Computed values

AlN in P63mc, cleavage through a sheet of S on N sites in the (10-10) plane, wurtzite structure, 1.62 S per nm² or 1 per 4 primitive cells of the plane, neutral cell, cut between atomic planes 1.79 Å apart, with Al and N outermost on both sides / PBEsol on rescaled r2SCAN geometries (remark: not checked against measurements; may depend on the slab's thickness) / relaxed ΔW$_{sep}$ per S atom (bulk-to-surface E$_{seg}$, negative if embrittling): -4.06 eV / relaxed (W$_{sep}$ − W$_{sep}$,pure)/W$_{sep}$,pure: -22.3 % / energy per unit cross-sectional area to cleave into two relaxed surfaces: 3.64 J/m²